DFT results

Task: estimate the r²SCAN ΔSCF result for an O atom (neighbours Ga at 1.86 Å (which has 4 O), Ga at 2.08 Å (4 O), In at 2.13 Å (5 O), In at 2.47 Å (6 O); 2.46 Å from the defect) at an O vacancy (charge 0; the missing O was bonded to 1 In and 2 Ga; nearest metals In at 1.8 Å, Ga at 1.8 Å, Ga at 2.7 Å, Ga at 3.0 Å and In at 3.6 Å) in In-Ga-O in the amorphous phase (In:Ga at. ratio 2:1) (remark: not checked against measurements; a learned potential made the glass; the structure isn't a minimum in HSE06; it may ionize in a larger cell).
Answer: core-level O 1s binding-energy shift (relative to its element's mean in the defect-free film) 0.32 eV

Q: What does r²SCAN ΔSCF give for an O atom (neighbours Ga at 1.83 Å (which has 4 O), Ga at 1.87 Å (4 O), Zn at 2.07 Å (4 O)) in Ga-Zn-O in the amorphous phase (Ga:Zn at. ratio 1:1) (quenched sample no. 6, free of defects) (remark: not checked against measurements; a learned potential made the glass)?
A: The core-level O 1s binding-energy shift (relative to its element's mean in the defect-free film) is 0.31 eV.

Q: What does PBEsol ΔSCF on HSE06 geometries give for an O atom (bonded to 2 Ga at 1.81 to 1.88 Å and 1 Zn at 1.93 Å; 3.2 Å from the defect's centre; 5.6 Å into the amorphous InGa3Zn2O8 from the other interface) at an O vacancy with added N (charge -1; 6.2 Å into the amorphous InGa3Zn2O8 from the interface) in a stack of amorphous InGa3Zn2O8 with an amorphous HfO2 overlayer (remark: atoms' shifts narrowly missed their lab check; one small model of the interface; includes a wider rearrangement of the stack)?
A: The core-level O 1s binding-energy shift (relative to the same atom without the defect) is -0.32 eV, the initial-state part of the O 1s shift (relative to the same atom without the defect) is -0.33 eV and the final-state (screening) part of the O 1s shift (relative to the same atom without the defect) is 0.01 eV.

Q: What does r²SCAN ΔSCF give for the beryllium–aluminum complex (Be_Ga–Al_Ga) in β-gallium(III) oxide (charge -1, on the Ga site with 6 O at 1.94 to 2.07 Å and the Ga site with 4 O at 1.84 to 1.87 Å, atom: O with 1 Be at 1.84 Å, 2 Ga at 1.98 to 2.07 Å and 1 Al at 1.99 Å, 1.8 Å from the defect) (remark: such values missed their lab check)?
A: The core-level O 1s binding-energy shift (relative to the same site in the perfect crystal) is -1.00 eV, the core-level O 1s binding-energy shift (relative to the mean over O's sites in the perfect crystal) is -0.90 eV, the initial-state part of the O 1s shift (relative to the same site in the perfect crystal) is -1.16 eV and the final-state (screening) part of the O 1s shift (relative to the same site in the perfect crystal) is 0.16 eV.